DFT results

Compound; Space group; System; Functional; Remark; Result
MgMnPd6; I4mm, tetragonal; neutral manganese antisite on the magnesium site, 32-atom cell; r2SCAN; -; "average nearest-neighbor outward relaxation at the defect site -0.012 angstrom; maximum displacement of a host atom from its unrelaxed position 0.017 angstrom"
Rb2CuAuCl2Br4; I4/mmm, tetragonal; (100)-oriented surface, 11.1 Å film; HSE06; -; theoretical minimum direct band gap 1.142 eV
Co7Pd4Ni5; Pmm2, orthorhombic; iridium incorporated on the cobalt sublattice (site 5 of 7), 7.14% Ir; r2SCAN; -; "lattice parameter a 2.594 angstrom; lattice parameter b 4.186 angstrom; unit cell dimension c 17.70 angstrom; avg. dopant–NN distance (12 neighbors) 2.598 angstrom; change in cell volume per atom 1.312 %"
InCoF6; R-3, rhombohedral; zinc incorporated on the indium sublattice, 1 in 4; LDA; -; "electronic density of states near the Fermi level (within about 0.4 eV) 0.683 states/eV per atom; spin polarisation near the Fermi level -46.10 %; total spin magnetic moment of the cell 15.14 Bohr magnetons; maximum local spin moment 3.042 Bohr magnetons"
Al2SiSe; I-42d, tetragonal; -; WC; -; "elastic constant C33 93.48 GPa; elastic constant C44 39.14 GPa; isotropic Poisson ratio (VRH) 0.289; longitudinal sound velocity v_l (polycrystalline) 6.062 km s⁻¹; transverse acoustic velocity v_T in polycrystalline form 3.303 km s⁻¹; θ_D from elastic constants 381.5 K"
SrMg2CrN4; Pmn2_1, orthorhombic; oxygen incorporated on the nitrogen sublattice (site 1 of 3), 1 in 16; DSH; -; "theoretical largest energy gap near the Fermi level 3.123 eV; theoretical energy of the lowest unoccupied state relative to the highest occupied state 3.123 eV; total spin magnetic moment of the cell 1 Bohr magnetons; maximum local spin moment 1.128 Bohr magnetons"
BaPdSnSi2; I4mm, tetragonal; gold incorporated on the palladium sublattice, 1 in 5; r2SCAN; -; electronic density of states near the Fermi level (within about 0.4 eV) 0.316 states/eV per atom
La2Ir2Pt2P3; I-4m2; (100) surface, 4.1 Å film; HISS; -; work function φ 4.23 eV
MnPdO4; C2/m; sheet, 2 layers; r2SCAN; "not the ground state; doubtful"; average electron effective mass 1.60 m0
BaRhAl6; P4/mmm, tetragonal; -; LDA; -; electronic density of states near the Fermi level (within about 0.4 eV) 0.385 states/eV per atom
BaGaAl; P4/nmm, tetragonal; (100)-oriented surface, 4.4 Å film; r2SCAN; -; surface formation energy 0.71 J/m²
NaSr4B3N6; Im-3m, cubic; neutral boron antisite on the nitrogen site, 28-atom cell; r2SCAN; -; "total spin magnetic moment of the cell 2 Bohr magnetons; maximum local spin moment 0.334 Bohr magnetons"
YPd6Cu6; C2/m, monoclinic; gold incorporated on the palladium sublattice (site 3 of 3), 1 in 12; PBEsol; -; substitutional energy 0.09 eV
Sc2FePt; P4/mmm, tetragonal; (110)-oriented surface, 11.2 Å film; r2SCAN; -; surface formation energy 1.37 J/m²
CNAS (Ca3Al3Si2NbO14); -; cobalt incorporated on the aluminum sublattice, 1 in 6; r2SCAN+rVV10; -; "total spin magnetic moment of the cell 4 Bohr magnetons; maximum local spin moment 2.947 Bohr magnetons"
Hf4CuZn3; P4/mmm, tetragonal; -; r2SCAN+D3(BJ); -; electronic density of states near the Fermi level (within about 0.2 eV) 0.744 states/eV per atom